α-cristobalite SiO₂(101) surface with 4.9 single silanol groups per nm², C atom (in C2F4; bonded to 2 F and C, and to O of the surface) of reacted C2F4 (turned into C2HF4O (with OH from the slab, on Si)), surface coverage 0.61 nm⁻²; r2SCAN+rVV10 (remark: other products may be lower); shortest C-F bond distance: 1.35 angstrom; distance from C to its farthest bonded F neighbor: 1.37 angstrom; C-C bond distance: 1.53 angstrom; adsorbate–substrate bond distance d(C–O): 1.36 angstrom; vertical position with respect to the top non-H surface atom prior to adsorption: 1.2 angstrom